Compound & Symmetry & Functional & Volume per atom [Å³/atom] \\
\hline
AlGaTe5 & I-4 & MACE-MPA-0 (machine-learned potential) & 33 \\